compound, functional, remark, "E_form (ref. Ta(s), CH₄(g), H₂(g)) [eV]"
TaCp adsorbed on Al-terminated Al3Ta(110), RPBE//rev-vdW-DF2, the same calculation in rev-vdW-DF2 missed its lab check, 6.01